Simulation summary

At the RPBE on r²SCAN geometries level, interstitial molybdenum in titanium carbosilicide (Ti3SiC2) [P63/mmc, No. 194] (remark: not checked against measurements) shows a solution energy (against bulk Mo) of 2.11 eV.
According to HSE06 on r²SCAN geometries, an extra In atom in hydrogenated amorphous silicon carbonitride (SiCN:H) with 21% H (charge +1, Fermi level at mid-gap, mean over cells' lowest sites) (remark: not checked against measurements; the glass is a bond-switching model; the guest binds to a flaw of the glass in some cells; the glass settled further in some cells) has a solution energy (against a free In atom) of -1.10 eV.
According to r²SCAN, Rh_i in amorphous MgSiO3 (charge state -1, EF at midgap, averaged over the lowest-energy site of each cell) (remark: not checked against measurements; a learned potential made the glass) has a solution energy (against bulk Rh) of 3.72 eV and a solution energy (against a free Rh atom) of -1.69 eV.
At the RPBE on r²SCAN geometries level, a scandium-for-aluminum substitution in Al3Ru2 [I4/mmm, No. 139] (most favorable crystallographically distinct site, rich conditions limited only by the pure elements or spontaneous vacancies, no other intermetallics or compounds included) (remark: not checked against measurements) shows a solution energy (Ru-rich, Sc from bulk Sc) of -1.04 eV and a solution energy (Al-rich, Sc from bulk Sc) of 0.09 eV.